First-principles data

MnSn3 (P-1) was studied in r2SCAN (remark: the magnetic order is undecided), where its max. atomic moment equals 3.76 μ_B, its J_s equals 0.00 T, its magnitude of the spin polarization at the Fermi level equals 0.00 % and its FM stabilisation energy against the most favourable competing order equals -2 meV per magnetic atom.